Calculations on an extra Ag atom in amorphous W2C (relaxed from the largest voids, mean over sites) with DFT (r2SCAN) (remark: a learned potential made the glass) yield an electrons lost by Ag at the lowest-barrier hop's transition state (Bader analysis) of -0.25 e, a QTAIM atomic volume of Ag at the saddle point of the hop with the smallest migration barrier of 15.6 Å³, a μ(Ag) at the saddle point, lowest-barrier hop of 0.0 μ_B and a d_min(Ag–X), X = any atom, at the lowest-energy-barrier saddle point of 2.29 Å.
With r2SCAN+rVV10, we obtain for one Ag adatom on unsupported graphene with a double vacancy whose 4 dangling bonds are each capped by one H (where it lands) a Bader partial charge of silver of 0.11 e, a Hirshfeld atomic spin moment, Ag of 0.63 μ_B, a total magnetic moment of 1 μ_B and a shortest Ag-C distance of 2.31 Å.
Calculations on Ag on Ta's site in TaC (Fm-3m) with DFT (r2SCAN) yield a partial charge on silver from Bader analysis of 0.49 e, an Ag site moment, m(Ag) of 0.0 μ_B, a relaxation volume of 3.7 Å³ and a minimum Ag-C distance of 2.34 Å.
Calculations on Ag at the Ta position (Ag_Ta) in Ta₂N (P3̄1m) with DFT (r2SCAN) yield a partial charge on silver from Bader analysis of -0.23 e, an Ag site moment, m(Ag) of 0.0 μ_B, a relaxation volume of 2.6 Å³, a minimum Ag-N distance of 2.35 Å and a minimum Ag-Ta distance of 2.81 Å.
Calculations on an extra Ag atom in amorphous W36Si14N50 (relaxed from the largest voids, mean over sites) with DFT (r2SCAN) (remark: a learned potential made the glass) yield a net Bader charge on Ag in the relaxed resting position of 0.42 e, a volume assigned to silver at rest by Bader partitioning of the charge density of 17.8 Å³, a local moment on the Ag atom at its resting site of 0.0 μ_B and a shortest interatomic distance from Ag after relaxation of 2.23 Å.
Calculations on Ag-for-Ta substitution in amorphous Ta₂N (mean over sites) with DFT (r2SCAN) (remark: a learned potential made the glass) yield a Bader partial charge of silver of -0.27 e, an Ag Bader volume of 17.3 Å³, a m_Ag of 0.0 μ_B and a distance from Ag to its nearest neighbor of 2.32 Å.
Calculations on a silver-on-nitrogen substitution in tetragonal Ta4N5 (I4/m) (the lowest of the inequivalent sites) with DFT (r2SCAN) yield a partial charge on silver from Bader analysis of -0.13 e, an Ag site moment, m(Ag) of 0.0 μ_B, a relaxation volume of 7.4 Å³, a minimum Ag-N distance of 2.36 Å and a minimum Ag-Ta distance of 2.67 Å.
With DFT (r2SCAN), we obtain for Ag diffusing by the vacancy mechanism in TiC (Fm3̄m) (on Ti's site, paired with a vacancy of Ti) a Q_Bader(Ag), lowest-energy state of 0.11 e, a magnetic moment of the silver atom in the minimum-energy configuration of 0.0 μ_B, a defect relaxation volume in the ground state of 2.5 Å³ and a nearest silver-carbon separation in the lowest-energy state of 2.19 Å.
Calculations on Ag diffusing interstitially in Ta (Im3̄m) with DFT (r2SCAN) yield a QTAIM (Bader) net atomic charge of Ag at the saddle point of -1.24 e, an Ag magnetic moment at the saddle point of 0.0 μ_B, a transition-state relaxation volume of 26.2 Å³ and a minimum Ag-Ta distance at the transition state of 2.41 Å.
With r2SCAN+rVV10, we obtain for single Ag atom on freestanding monolayer 1H-WSe₂ with one W and its six coordinating Se atoms removed (where it lands) a Bader partial charge of silver of -0.15 e, a Hirshfeld atomic spin moment, Ag of 0.14 μ_B, a total magnetic moment of 5 μ_B and a shortest Ag-W distance of 3.14 Å.
With r2SCAN+rVV10, we obtain for one Ag atom on a perfect InSe monolayer without a substrate (where it lands) a Bader partial charge of silver of 0.29 e and a shortest Ag-Se distance of 2.77 Å.
With r2SCAN+rVV10, we obtain for one Ag atom on unsupported 1H-MoS₂ monolayer at 2% biaxial tensile strain with a closest pair of S vacancies split between the two faces (where it lands) a Bader partial charge of silver of 0.13 e, a Hirshfeld atomic spin moment, Ag of 0.02 μ_B, a total magnetic moment of 1 μ_B and a shortest Ag-Mo distance of 2.79 Å.
Calculations on Ag on Cu's site in Cu (Fm-3m) with DFT (r2SCAN) yield a partial charge on silver from Bader analysis of -0.17 e, an Ag site moment, m(Ag) of 0.0 μ_B, a relaxation volume of 6.3 Å³ and a minimum Ag-Cu distance of 2.59 Å.